We ran PBEsol on a bismuth atom occupying a selenium lattice site (site 3 of 4) in Hf₃Se₈Zr [P2/m] (1 in 16) (remark: doubtful) and found that its net spin magnetisation per cell is 0.438 μB and its highest spin magnetic moment among all atomic sites is 0.191 μB.